Simulation summary

At the DFT-HSE06 level, a two-dimensional (2D) nanosheet of Cl2HfN2Sn shows a theoretical band gap of 3.2 eV.

According to DFT-r2SCAN, BaSrHfPbO6 (Pmm2) (remark: doubtful) has a m_h* (harmonic average over directions) of 1.248 m_e.